First-principles data

LC-ωPBE-D3(BJ)/SMD//B3LYP-D4 gives the process HOCl + Si(GeH3)4 → HCl + Si(GeH3)3(OGeH3) in the aqueous phase (1 M undissociated species in pure water, implicit solvent only) (remark: checked against only a few measurements) a G(products) − G(reactants) at 25 °C of -311.3 kJ mol⁻¹.
ωB97M-V/SMD//B3LYP-D4 predicts that the reaction between CH3C(O)OOH and Si(OH)3(Si(SiH3)3) forming CH3COOH and Si(OH)3(OSi(SiH3)3) in aqueous solution (1 M undissociated species in pure water, implicit solvent only) (remark: checked against only a few measurements) has a G(products) − G(reactants) at 25 °C of -510.7 kJ mol⁻¹ and an electronic reaction energy of -517.7 kJ mol⁻¹.
DLPNO-CCSD(T)/CBS//B3LYP-D4 plus ωB97M-V/SMD solvation gives the process SiH2(NH2)(SiH3) + H2O2 → SiH2(NH2)(OSiH3) + H2O in the aqueous phase (1 M undissociated species in pure water, implicit solvent only) (remark: checked against only a few measurements) a G(products) − G(reactants) at 25 °C of -543.8 kJ mol⁻¹.
ωB97M-V/SMD//B3LYP-D4 gives the process H2O2 + Si(OH)(NHSiH3)3 → SiH3(NH2) + Si(OH)(OOH)(NHSiH3)2 in the aqueous phase (1 M undissociated species in pure water, implicit solvent only) (remark: checked against only a few measurements) a G(products) − G(reactants) at 25 °C of -16.9 kJ mol⁻¹ and an electronic reaction energy of -12.1 kJ mol⁻¹.
r²SCAN-D4/SMD//B3LYP-D4 gives the process HF + SiH2(OH)(GeH3) → SiHF(OH)(GeH3) + H2 in the aqueous phase (1 M undissociated species in pure water, implicit solvent only) (remark: checked against only a few measurements; the continuum hydrates HF too weakly) a G(products) − G(reactants) at 25 °C of -119.8 kJ mol⁻¹.
PBE0-D3(BJ)/SMD//B3LYP-D4 gives the process HF + Ge(GeH3)2(OGeH3)2 → GeF(GeH3)(OGeH3)2 + GeH4 in the aqueous phase (1 M undissociated species in pure water, implicit solvent only) (remark: checked against only a few measurements; the continuum hydrates HF too weakly) a G(products) − G(reactants) at 25 °C of -42.8 kJ mol⁻¹.
DLPNO-CCSD(T)/CBS//B3LYP-D4 plus ωB97M-V/SMD solvation predicts that the aqueous reaction Si(CH3)2(OSiH3)(CH=CH2) + H3PO4 → Si(CH3)2(CH=CH2)(OP(O)(OH)2) + SiH3(OH) (1 M undissociated species in pure water, implicit solvent only) (remark: checked against only a few measurements) has a G(products) − G(reactants) at 25 °C of 1.5 kJ mol⁻¹.
ωB97M-V/C-PCM//B3LYP-D4 predicts that the aqueous reaction CH3C(O)OOH + H16GeOSi9 (SMILES O[Si]12[SiH2][SiH]3[SiH2][SiH]([SiH2][SiH]([SiH2]3)[GeH2]1)[SiH2]2) → CH3COOH + H16GeO2Si9 (SMILES O[Si]12[O][GeH2][SiH]3[SiH2][SiH]([SiH2][SiH]([SiH2]3)[SiH2]1)[SiH2]2) (1 M undissociated species in pure water, implicit solvent only) (remark: checked against only a few measurements) has a G(products) − G(reactants) at 25 °C of -426.2 kJ mol⁻¹.
ωB97M-V/C-PCM//B3LYP-D4 gives the aqueous reaction H2O2 + Si(OH)3(Si(SiH3)3) → H2O + Si(OH)3(OSi(SiH3)3) (undissociated molecules at 1 mol/L in pure water, no explicit solvent) (remark: checked against only a few measurements) a G(products) − G(reactants) at 25 °C of -509.4 kJ mol⁻¹.
PBE0-D3(BJ)/SMD//B3LYP-D4 gives the aqueous reaction NH2OH + H14Si9 (SMILES [SiH2]1[SiH]2[SiH2][SiH]3[SiH2][SiH]1[SiH2][SiH]3[SiH2]2) → H15NOSi9 (SMILES NO[Si]12[SiH2][SiH]3[SiH2][SiH]([SiH2][SiH]1[SiH2]3)[SiH2]2) + H2 (1 M undissociated species in pure water, implicit solvent only) (remark: checked against only a few measurements) a G(products) − G(reactants) at 25 °C of -22.5 kJ mol⁻¹.
ωB97M-V/SMD//B3LYP-D4 gives the process H2O2 + GeH2F(SiH3) → H2O + GeH2F(OSiH3) in the aqueous phase (1 M undissociated species in pure water, implicit solvent only) (remark: checked against only a few measurements) a G(products) − G(reactants) at 25 °C of -446.7 kJ mol⁻¹ and an electronic reaction energy of -462.4 kJ mol⁻¹.
r²SCAN-D4/SMD//B3LYP-D4 gives the aqueous reaction H2O2 + Mo(O)2(OH)(NHMo(O)2(OH)) → Mo(O)2(OH)(NH2) + Mo(O)2(OH)(OOH) (undissociated molecules at 1 mol/L in pure water, no explicit solvent) (remark: checked against only a few measurements) a G(products) − G(reactants) at 25 °C of -62.8 kJ mol⁻¹.
r²SCAN-D4/SMD//B3LYP-D4 predicts that the aqueous reaction H3PO4 + Si(SiH3)(OSiH3)3 → Si(SiH3)(OSiH3)2(OP(O)(OH)2) + SiH3(OH) (undissociated molecules at 1 mol/L in pure water, no explicit solvent) (remark: checked against only a few measurements) has a G(products) − G(reactants) at 25 °C of 15.5 kJ mol⁻¹.
PBE0-D3(BJ)/SMD//B3LYP-D4 predicts that the reaction between H2O and Al(OH)2(OAlCl2(H2O))(H2O) in water yielding AlCl2(OH)(H2O) and Al(OH)3(H2O) (1 M undissociated species in pure water, implicit solvent only) (remark: checked against only a few measurements) has a G(products) − G(reactants) at 25 °C of 44.5 kJ mol⁻¹.
LC-ωPBE-D3(BJ)/SMD//B3LYP-D4 predicts that the aqueous-phase reaction between H3PO4 and Si(OH)(GeH3)3 giving Si(GeH3)3(OP(O)(OH)2) and H2O (1 M undissociated species in pure water, implicit solvent only) (remark: checked against only a few measurements) has a G(products) − G(reactants) at 25 °C of -3.6 kJ mol⁻¹.
ωB97M-V/C-PCM//B3LYP-D4 predicts that the process SiHF(SiH3)2 + NH2OH → SiF(ONH2)(SiH3)2 + H2 in the aqueous phase (1 M undissociated species in pure water, implicit solvent only) (remark: checked against only a few measurements) has a G(products) − G(reactants) at 25 °C of -70.7 kJ mol⁻¹.
DLPNO-CCSD(T)/CBS//B3LYP-D4 plus ωB97M-V/SMD solvation predicts that the process CH3C(O)OOH + SiF3(SiH2PH2) → CH3COOH + SiF3(OSiH2PH2) in the aqueous phase (1 M undissociated species in pure water, implicit solvent only) (remark: checked against only a few measurements) has a G(products) − G(reactants) at 25 °C of -549.9 kJ mol⁻¹.
ωB97M-V/SMD//B3LYP-D4 predicts that the reaction H2O2 + Si(OH)3(OSiF2(OH)) → SiF2(OH)(OOH) + Si(OH)4 in aqueous solution (1 M undissociated species in pure water, implicit solvent only) (remark: checked against only a few measurements) has a G(products) − G(reactants) at 25 °C of 32.6 kJ mol⁻¹ and an electronic reaction energy of 40.6 kJ mol⁻¹.
LC-ωPBE-D3(BJ)/SMD//B3LYP-D4 predicts that the process H2O2 + SiF2(OH)(GeH3) → H2O + SiF2(OH)(OGeH3) in the aqueous phase (1 M undissociated species in pure water, implicit solvent only) (remark: checked against only a few measurements) has a G(products) − G(reactants) at 25 °C of -465.0 kJ mol⁻¹.
DLPNO-CCSD(T)/CBS//B3LYP-D4 plus ωB97M-V/SMD solvation predicts that the process HF + Hf(OH)(OSiH3)3 → SiH3(OH) + HfF(OH)(OSiH3)2 in the aqueous phase (1 M undissociated species in pure water, implicit solvent only) (remark: checked against only a few measurements; the continuum hydrates HF too weakly) has a G(products) − G(reactants) at 25 °C of -31.3 kJ mol⁻¹.
LC-ωPBE-D3(BJ)/SMD//B3LYP-D4 predicts that the process H2O + Si(OH)3(CH2F) → CH3F + Si(OH)4 in the aqueous phase (1 M undissociated species in pure water, implicit solvent only) (remark: checked against only a few measurements) has a G(products) − G(reactants) at 25 °C of -118.7 kJ mol⁻¹.
r²SCAN-D4/SMD//B3LYP-D4 gives the reaction H2O + Zr(OH)3(OZrF2(OH)) → ZrF2(OH)2 + Zr(OH)4 in aqueous solution (1 M undissociated species in pure water, implicit solvent only) (remark: checked against only a few measurements) a G(products) − G(reactants) at 25 °C of 6.5 kJ mol⁻¹.
r²SCAN-D4/SMD//B3LYP-D4 predicts that the process HCl + Ti(OH)3(NHTiF3) → TiF3Cl + Ti(OH)3(NH2) in the aqueous phase (1 M undissociated species in pure water, implicit solvent only) (remark: checked against only a few measurements) has a G(products) − G(reactants) at 25 °C of -88.6 kJ mol⁻¹.
LC-ωPBE-D3(BJ)/SMD//B3LYP-D4 gives the process Br2 + SiH2(GeH3)2 → GeH3Br + SiH2Br(GeH3) in the aqueous phase (1 M undissociated species in pure water, implicit solvent only) (remark: checked against only a few measurements) a G(products) − G(reactants) at 25 °C of -255.4 kJ mol⁻¹.